Computed values

When dissociation of adsorbed Ru(acac)2(CO)2 into Ru(acac)(CO)2* and acac* on ruthenium(0001) bearing a CO precoverage of 5.7 nm⁻² (1.59 nm² cell, acac: acetylacetonate) is calculated with harmonic transition-state theory on r2SCAN+rVV10//rev-vdW-DF2 (remark: the same calculation in rev-vdW-DF2 missed its lab check on clean surfaces' barriers; a lower path may have been missed; DFT didn't follow the whole path; may be too fast, as any rise to the separated fragments isn't counted), the lg(k_fwd/s⁻¹) at 200 °C is 1.2, the lg(k_fwd/s⁻¹) at 300 °C is 3.4 and the lg(k_fwd/s⁻¹) at 400 °C is 5.0.
When the reaction Rh(cod)(Cp)* + O* → Rh(cyclo[CCHCHCHCH])(cod)* + OH* on Rh(211) precovered with 7.9 O per nm² (1.78 nm² cell, cod: 1,5-cyclooctadiene) is calculated with harmonic transition-state theory on RPBE//rev-vdW-DF2 (remark: the surface itself rearranges; the layer rearranges into a higher form than its reference, and a lower one may exist; an adsorbate's ring lies on the surface, and has nearly left its metal; may be too fast, as any rise to the separated fragments isn't counted), the log10 of the forward reaction rate per site in s⁻¹ at unit coverages and 200 °C is 9.1, the log10 of the forward reaction rate per site in s⁻¹ at unit coverages and 300 °C is 9.8 and the log10 of the forward reaction rate per site in s⁻¹ at unit coverages and 400 °C is 10.3.
We ran harmonic transition-state theory on r2SCAN+rVV10//rev-vdW-DF2 on CH3CH2OH* dissociation to CH2CH2OH* + H* on CH2CHCH2/Mo(110) with 2.7 CH2CHCH2 species/nm² (1.12 nm² cell) (remark: the same calculation in rev-vdW-DF2 missed its lab check on clean surfaces' barriers) and found that its lg(k_fwd/s⁻¹) at 200 °C is 6.5, its lg(k_fwd/s⁻¹) at 300 °C is 7.5, its lg(k_fwd/s⁻¹) at 400 °C is 8.3 and its common logarithm of the rate constant of the back reaction in s⁻¹ per site, at 300 °C and unit coverages is 2.8.
When the reaction CH3CHCH* → CH2CHCH* + H* on Ir(100) is calculated with harmonic transition-state theory on optB88-vdW//rev-vdW-DF2 (remark: the same calculation in rev-vdW-DF2 missed its lab check on barriers), the lg(k_fwd/s⁻¹) at 200 °C is 8.3, the lg(k_fwd/s⁻¹) at 300 °C is 9.0, the lg(k_fwd/s⁻¹) at 400 °C is 9.5 and the common logarithm of the rate constant of the back reaction in s⁻¹ per site, at 300 °C and unit coverages is 3.9.